DFT results

| formula | symmetry | functional | remark | bulk modulus [GPa] |
|---|---|---|---|---|
| Na3SrCa2AsSb2 | Amm2 | PET-OMat-S (machine-learned potential) | - | 32 |
| Rb2PdH6 | Fm-3m | LDA | - | 18 |
| MgCu2SiSTe3 | Cm | MACE-MPA-0 (machine-learned potential) | - | 49 |
| YZrZn4 | F-43m | PET-MAD-S 1.6 (machine-learned potential) | - | 84 |
| Mg2Nb2O7 | C2/m | PBEsol | - | 107 |
| Ge2BO3Br | P321 | PBEsol | - | 46 |
| CdMgZnS3 | Cc | PBEsol | - | 65 |
| Mg2Sc2N2SO | I4/mmm | PBEsol | - | 152 |
| AsSeF | P21/m | HSE06+D3(BJ) | - | 21 |
| Cd2Hg2SSe3 | P3m1 | Stillinger-Weber (force field) | - | 56 |
| Ni2PdSi2 | P4/mbm | SevenNet-0 (machine-learned potential) | - | 182 |
| CaSn2N2 | R-3m | SevenNet-l3i5+D3(BJ) (machine-learned potential) | doubtful: it relaxed to a cell whose proportions differ from the given one's by over 8% | 90 |
| KBrCl2 | P63/mmc | PET-MAD-S 1.6 (machine-learned potential) | - | 11 |
| TiWNiAl | F-43m | HSE06 | - | 177 |
| Hf3Zr2S6Se4 | P3m1 | rVV10 | - | 38 |
| Zn3GaAlO6 | R3m | PBEsol | - | 173 |
| Zn3InAlSeS5 | R3 | PET-OMat-S (machine-learned potential) | - | 43 |
| NbV3Au3 | P6mm | PET-OMat-S (machine-learned potential) | not the ground state | 138 |
| NaTlInNbTe4 | I222 | PBEsol | - | 21 |
| Y2In3Ga3N8 | P3m1 | PBEsol | - | 139 |
| Ni2PdInSn2 | Imma | PET-OMat-S (machine-learned potential) | - | 108 |
| HfZr3S3Se5 | P3m1 | r2SCAN+D3(BJ) | - | 36 |
| NbSi | Cmcm | r²SCAN | - | 197 |
| TaZr3Ti2N6 | P-3m1 | PBEsol | - | 287 |